Computed values

[r2SCAN+rVV10] C₁₄H₁₈N₂O₃S (P1̄, #2): n(N 2p) per atom summed over filled states = 3.5, N 2p-band center vs. VBM (occupied states) = -6.16 eV, n(S 3p) per atom summed over filled states = 4.4, S 3p-band center vs. VBM (occupied states) = -1.23 eV
[r2SCAN meta-GGA] Al1 Ge2 La2 (C2/m, #12): n(La 5d) per atom summed over filled states = 2.1, centroid of the occupied La 5d PDOS (EF = 0) = -1.98 eV, n(La 4f) per atom summed over filled states = 0.1, centroid of the occupied La 4f PDOS (EF = 0) = -1.51 eV, n(Al 3p) per atom summed over filled states = 2.0, centroid of the occupied Al 3p PDOS (EF = 0) = -3.18 eV
[r2SCAN+rVV10] C₆H₁₆Cl₄CoN₂ (C2/c, #15): n(N 2p) per atom summed over filled states = 3.5, N 2p-band center vs. VBM (occupied states) = -8.54 eV, n(H 1s) per atom summed over filled states = 0.6, H 1s-band center vs. VBM (occupied states) = -6.25 eV, n(Co 3d) per atom summed over filled states = 7.3, Co 3d-band center vs. VBM (occupied states) = -2.08 eV
[r2SCAN+rVV10] LiZr3Se6 (P-3m1): n(Zr 4d) per atom summed over filled states = 2.8, n(Se 4p) per atom summed over filled states = 4.6, centroid of the occupied Se 4p PDOS (EF = 0) = -3.60 eV
[r2SCAN meta-GGA] Au4 La1 Y1 (P4/mmm, #123): n(Au 5d) per atom summed over filled states = 9.6, centroid of the occupied Au 5d PDOS (EF = 0) = -4.77 eV
[r2SCAN+rVV10] C4H9Br3FMnN (P21): n(N 2p) per atom summed over filled states = 3.6, N 2p-band center vs. VBM (occupied states) = -8.15 eV, n(H 1s) per atom summed over filled states = 0.6, H 1s-band center vs. VBM (occupied states) = -6.43 eV, n(Mn 3d) per atom summed over filled states = 5.3, Mn 3d-band center vs. VBM (occupied states) = -2.24 eV
[r2SCAN+U] CsCuBrF2 (Cmcm): n(F 2p) per atom summed over filled states = 5.7, F 2p-band center vs. VBM (occupied states) = -2.87 eV
[r2SCAN meta-GGA] N2 O1 Ti2 (P1, #1): n(Ti 3d) per atom summed over filled states = 2.1, Ti 3d-band center vs. VBM (occupied states) = -3.19 eV, n(O 2p) per atom summed over filled states = 4.9, O 2p-band center vs. VBM (occupied states) = -3.88 eV, n(N 2p) per atom summed over filled states = 4.1, N 2p-band center vs. VBM (occupied states) = -2.48 eV